glassy ZrF4, reaction ZrH3* + F* + SiH4(g) → ZrH4* + SiH3F(g) at a top Zr atom (originally bonded to 6 F), 1.39 nm² cell / rev-vdW-DF2//r2SCAN+rVV10 (remark: not checked against measurements; one site of one small amorphous model) / ΔE_rxn for the ligand-uptake step 0.92 eV
α-AlF3 (11-20), reaction Al(Me2amd)2* + F* + H(Me2amd)(g) → Al(Me2amd)3* + HF(g) (Me2amd = N,N'-dimethylacetamidinate) at a top Al atom (originally bonded to 5 F), 1.39 nm² cell / rev-vdW-DF2//r2SCAN+rVV10 (remark: not checked against measurements; a state may be metastable) / ΔE_rxn for the ligand-uptake step 1.66 eV
fluorinated monoclinic ZrO2(-111), with 18.0 F per nm², reaction ZrH* + F* + SiH4(g) → ZrH2* + SiH3F(g) at a top Zr atom (originally bonded to 6 F; already out on the surface, 6.4 Å from its lattice site), in a rebuilt form of the surface, 1.33 nm² cell / r2SCAN+rVV10 (remark: not checked against measurements; includes a rearrangement of the surface; the surface has many rebuilt forms, and lower ones may exist; the surface is metastable, as it has a lower form) / ΔE_rxn for the ligand-uptake step 0.77 eV